Formula & Space group & Theory & Result & expt. \\
\hline
Lu2Pt2Y & P3m1 & r²SCAN & mass per unit volume 11.73 g cm⁻³; decomposition energy ΔE_d (compound minus competing phases) 32 meV/atom; cohesive energy per atom 5.99 eV atom⁻¹; DOS at E_F 0.39 per eV per atom & - \\
Cs3Ni2O5 & Cm & r2SCAN+U & mass per unit volume 4.15 g cm⁻³; decomposition energy ΔE_d (compound minus competing phases) 127 meV/atom & - \\
CsAgF2 & R-3m & r²SCAN & mass per unit volume 3.90 g cm⁻³; decomposition energy ΔE_d (compound minus competing phases) 104 meV/atom; cohesive energy per atom 3.27 eV atom⁻¹ & - \\
Be2Mg2N4Ti & R-3m & r²SCAN & mass per unit volume 3.67 g cm⁻³; decomposition energy ΔE_d (compound minus competing phases) 4 meV/atom; cohesive energy per atom 5.24 eV atom⁻¹ & - \\
C7Ta5Y3 & R3m & PBE & mass per unit volume 10.41 g cm⁻³; decomposition energy ΔE_d (compound minus competing phases) 45 meV/atom; cohesive energy per atom 7.71 eV atom⁻¹; DOS at E_F 0.31 per eV per atom & - \\
FO5TiTlW & Ima2 & PBEsol & mass per unit volume 6.43 g cm⁻³ & - \\
CsMnO2 & I41/amd & r2SCAN+U & mass per unit volume 4.56 g cm⁻³; DOS at E_F 0.29 per eV per atom & - \\
Ba2BiF & Cmce & r²SCAN & mass per unit volume 5.59 g cm⁻³; decomposition energy ΔE_d (compound minus competing phases) 109 meV/atom; cohesive energy per atom 4.02 eV atom⁻¹ & - \\
calcite-type FeBO3 & R-3c & r2SCAN+U & mass per unit volume 4.23 g cm⁻³; decomposition energy ΔE_d (compound minus competing phases) -28 meV/atom & density 4.28 g/cm³ (trigonal, 298 K, X-ray density) \\
F4NaTm & P4/nbm & r²SCAN & mass per unit volume 5.89 g cm⁻³ & - \\
Na5Ag2Cl7 & R-3m & r2SCAN+rVV10 & mass per unit volume 3.22 g cm⁻³; decomposition energy ΔE_d (compound minus competing phases) 4 meV/atom; cohesive energy per atom 3.24 eV atom⁻¹ & - \\
GeTeU & P4/nmm & r²SCAN & mass per unit volume 9.38 g cm⁻³; decomposition energy ΔE_d (compound minus competing phases) 82 meV/atom; cohesive energy per atom 4.58 eV atom⁻¹; DOS at E_F 0.90 per eV per atom & GeTeU (tetragonal, I4/mmm): density 9.81 g/cm³ (X-ray density) \\